First-principles data

crystal, case, functional, remark, "segregation energy at the most stable site, relative to a substitutional site in bulk MoSi2 (negative = favorable segregation) [eV]"
"MoSi2 (C11b), (103)[010] symmetric tilt GB, Sb on Si site", areal solute density 1/0.99 nm⁻², r2SCAN meta-GGA, not checked against measurements, -0.05